First-principles data

- uncovered Pt(111) substrate, one impact of a neutral 4 eV Xe atom, incident at 45° from the normal, on a line that passes 0.94 Å from Pt at the top and 1.90 Å from Pt at the top, slab at 0 K, depths below the host's highest atom, negative above it: r2SCAN molecular dynamics (remark: one trajectory, not a mean) projectile depth after 1.3 fs -4.24 angstrom, projectile depth after 27.2 fs -3.79 angstrom, projectile depth after 53.6 fs -3.33 angstrom, projectile depth after 80.1 fs -2.86 angstrom, projectile depth after 107.3 fs -2.42 angstrom, projectile depth after 125.1 fs -2.21 angstrom